DFT results

Fe5Pd in No. 65 / r²SCAN / lowest antisite pair formation energy: -0.01 eV
CsSm2CuSe4 in No. 63 / r²SCAN (remark: another defect is cheaper) / lowest antisite pair formation energy: 2.51 eV
Fe5Ga2Si in I4/mmm / r²SCAN / lowest antisite pair formation energy: 0.26 eV
CuZn2AlSe4 in No. 121 / r2SCAN+rVV10 / lowest antisite pair formation energy: 0.28 eV
Fe13Co3 in No. 123 / r²SCAN / lowest antisite pair formation energy: -0.10 eV
V4Ni2P3 in No. 38 / r²SCAN / lowest antisite pair formation energy: 0.55 eV
ScWN3 in No. 161 / r²SCAN / lowest antisite pair formation energy: 1.48 eV
La2MgNi9 in No. 160 / r²SCAN / lowest antisite pair formation energy: 0.14 eV